First-principles data

Calculations on LiUO2(PO4)·4H2O in P4/n with r2SCAN+rVV10 yield a magnetic moment of 0.00 μ_B/atom.

With r2SCAN, we obtain for CsCu3O2 in P-3m1 a magnetic moment of 0.00 μ_B/atom.

Calculations on HfTa3N6 in P21/m with r2SCAN yield a magnetic moment of 0.00 μ_B/atom.

With r2SCAN, we obtain for Au8Cd in I4/mmm a magnetic moment of 0.00 μ_B/atom.

With HSE06, we obtain for PbCrO(BO3) in Pnma a magnetic moment of 0.00 μ_B/atom.

Calculations on PbSn3Te4 in Pm-3m with r2SCAN+rVV10 yield a magnetic moment of 0.00 μ_B/atom.

With r2SCAN, we obtain for Sc4SiS2 in Cmmm a magnetic moment of 0.00 μ_B/atom.

Calculations on breyite (calcium metasilicate) in P-1 with r2SCAN+rVV10 yield a magnetic moment of 0.00 μ_B/atom.

With r2SCAN, we obtain for V5Cr4Ru in P4/mmm (remark: the magnetic order is undecided) a magnetic moment of 0.20 μ_B/atom.

Calculations on Co5O8 in F-43m with r2SCAN yield a magnetic moment of 0.38 μ_B/atom.

Calculations on SrCd2Cl6 in P-31m with r2SCAN+rVV10 yield a magnetic moment of 0.00 μ_B/atom.

Calculations on Ag2ZnSiTe4 in I-4 with r2SCAN+rVV10 yield a magnetic moment of 0.00 μ_B/atom.

With r2SCAN+rVV10, we obtain for Ca3P4 in Fdd2 a magnetic moment of 0.00 μ_B/atom.

Calculations on C2H9P2O6N in P-1 with r2SCAN+rVV10 yield a magnetic moment of 0.00 μ_B/atom.

With r2SCAN, we obtain for AcIr2 in Fd-3m a magnetic moment of 0.00 μ_B/atom.

With r2SCAN, we obtain for PdAg2 in P-3m1 a magnetic moment of 0.00 μ_B/atom.

Calculations on Ni6SiB in P4/mmm with r2SCAN (remark: the magnetic order is undecided) yield a magnetic moment of 0.17 μ_B/atom.

Calculations on CsSc2Cl7 in P21/m with r2SCAN+rVV10 yield a magnetic moment of 0.00 μ_B/atom.

Calculations on ZrCrMn in Pm with r2SCAN yield a magnetic moment of 0.01 μ_B/atom.

With r2SCAN, we obtain for LiCaBi in F-43m a magnetic moment of 0.00 μ_B/atom.

With r2SCAN, we obtain for η-carbide Nb3Cr3C a magnetic moment of 0.00 μ_B/atom.

With HSE06, we obtain for NiVO4 in Cmcm a magnetic moment of 0.17 μ_B/atom.

Calculations on Ni5B3 in I4/mcm with r2SCAN yield a magnetic moment of 0.00 μ_B/atom.

Calculations on AlRu2O6 in P42/mnm with r2SCAN yield a magnetic moment of 0.00 μ_B/atom.

Calculations on RuP3 in P-1 with r2SCAN yield a magnetic moment of 0.00 μ_B/atom.

With r2SCAN, we obtain for Fe2Zn3 in I4/mmm a magnetic moment of 1.03 μ_B/atom.

Calculations on α-SrSiO3 in C2/c with HSE06 yield a magnetic moment of 0.00 μ_B/atom.

With r2SCAN+U, we obtain for CuMg2IrO6 in P21/c a magnetic moment of 0.00 μ_B/atom.

With r2SCAN, we obtain for Ba2AgInO4 in P4/mmm a magnetic moment of 0.00 μ_B/atom.

With r2SCAN+U, we obtain for Ba3FeO5 in Pnma a magnetic moment of 0.00 μ_B/atom.

Calculations on orthorhombic ZnSnN2 in Pna21 with r2SCAN+rVV10 yield a magnetic moment of 0.00 μ_B/atom.

Calculations on AgZn2AlTe4 in I-42m with r2SCAN+rVV10 yield a magnetic moment of 0.00 μ_B/atom.